According to HSE06 ΔSCF on r²SCAN+rVV10 geometries, a surface Zr atom (bonded to 6 O, and to Cl of the adsorbate; 1.3 Å below the adsorbate-free surface's top heavy atom) beside the adsorbed product of the step O-H* + AlMe2Cl → O-AlMeCl* + CH4 on hydroxylated (-111) surface of monoclinic ZrO2 with 4.5 bridging OH groups per nm² (θ = 0.75 nm⁻²) (remark: its lab check passed, but had no case like this; its calibration, in a metal, may not carry over; the product may have lower forms; less sure for a transition metal in a compound) has a Zr 3d5/2 core ionization energy (relative to the vacuum level of the surface with no adsorbate, calibrated using one experimental peak) of 186.56 eV.

At the GGA-PBEsol level, Al diffusion along the Σ9 (221)[1-10] symmetric tilt grain boundary in fcc Cu (remark: the same calculation in r2SCAN missed its lab check) shows a substitutional aluminum energy relative to the most stable aluminum state there of 0.00 eV, an energy of substitutional Al paired with an Cu-site vacancy, relative to the lowest-energy Al state there of 0.46 eV and an energy of interstitial or interstitialcy Al above the most favourable Al configuration there of 0.98 eV.